(001) tetragonal Ir5Sc2B3 surface [P4/mbm] by r2SCAN (remark: perhaps lowered by a distortion) -> surface energy 2.1 J/m2
(100) monoclinic In4HgTe2Se surface [P2/m] by r²SCAN+rVV10 (remark: perhaps lowered by a distortion) -> surface energy 0.6 J/m2
Bi2Ti4O11 [C2/m] by HSE06 (remark: without LO-TO splitting) -> top optical phonon 918 cm-1
cubic Zr3CaN4 [Pm-3m], neutral N vacancy, N-rich limit by r2SCAN -> defect formation energy 3.8 eV
orthorhombic Sc2Te3 [Fddd] by r²SCAN+rVV10 -> energy of formation -1.4 eV/atom
Bi2Si2O7 [C2/m] by r2SCAN -> energy of formation -2.2 eV/atom
cubic AgTi3N [Pm-3m] by r2SCAN -> largest atomic moment 0.22 μB, magnetisation 0.00 T, size of the spin polarisation at Fermi level 0.00 %, lead of parallel spins over the best other order -4 meV per magnetic atom
monoclinic RbC4N5 [P2_1/c] by HSE06 -> calculated least direct gap 4.99 eV, calculated band gap with spin-orbit coupling 4.99 eV